- ordered InP$_{0.5}$Sb$_{0.5}$ (space group Cm, #8), ε$_{biax}$ = -1.5% in the (001) plane: LDA longest P–neighbour distance in the first coordination sphere 2.756 Å, out-of-plane strain normal to (001) 1.669 %